Compound, Space group, Functional, Volume per atom [Å³ per atom]
Sc4Ni3In, C2/m, PBEsol, 16.8